Simulation summary

[vdW-DF3-opt1] HfSe2Te2Zr in P-3m1, trigonal, (0001) plane strained biaxially by +1%: electronic density of states near the Fermi level (within about 0.2 eV) = 0.257 states/eV per atom, strain energy per atom = 1.538 meV atom⁻¹, half-trace of the in-plane stress tensor (compression negative) = 1.011 GPa
[PBEsol] AsGa2InSb2 in P3m1, trigonal, (10-10) plane strained biaxially by -3%: electronic density of states near the Fermi level (within about 0.2 eV) = 0.072 states/eV per atom, strain energy per atom = 16.34 meV atom⁻¹, half-trace of the in-plane stress tensor (compression negative) = -3.104 GPa
[LDA] Nb2Zr in Cmcm, orthorhombic: electronic density of states near the Fermi level (within about 0.2 eV) = 1.388 states/eV per atom
[LDA] GaNiO3 in P6_3/mmc, hexagonal: electronic density of states near the Fermi level (within about 0.2 eV) = 0.288 states/eV per atom, spin polarization near EF = 80.04 %, largest on-site spin moment = 0.720 Bohr magnetons
[WC] AgCo4Nb in F-43m, cubic: electronic density of states near the Fermi level (within about 0.2 eV) = 1.403 states/eV per atom, spin polarization near EF = -56.82 %, largest on-site spin moment = 0.831 Bohr magnetons
[SCAN] Ag5Pt in P-6m2, hexagonal: electronic density of states near the Fermi level (within about 0.2 eV) = 0.306 states/eV per atom
[WC] AlAsBiIn in Pmmn, orthorhombic, in the InAlAsSb lattice: electronic density of states near the Fermi level (within about 0.2 eV) = 0.356 states/eV per atom
[LDA] SSeTe2Zr2 in P3m1, trigonal: electronic density of states near the Fermi level (within about 0.2 eV) = 0.552 states/eV per atom
[optB86b-vdW] As2Co2Ta in P-3m1, trigonal, in the TaCo2P2 lattice: electronic density of states near the Fermi level (within about 0.2 eV) = 0.521 states/eV per atom
[WC] AgErS2 in R-3m, rhombohedral: electronic density of states near the Fermi level (within about 0.2 eV) = 3.954 states/eV per atom, Fermi velocity averaged over the Fermi surface = 0.327 10⁵ m/s, spin polarization near EF = -95.17 %, largest on-site spin moment = 2.619 Bohr magnetons
[HSE06] Au, uniaxial strain ε = +3% along [110]: electronic density of states near the Fermi level (within about 0.2 eV) = 0.235 states/eV per atom, Fermi velocity averaged over the Fermi surface = 16.28 10⁵ m/s
[LDA] SSe5W3 in P3m1, trigonal: electronic density of states near the Fermi level (within about 0.2 eV) = 0.334 states/eV per atom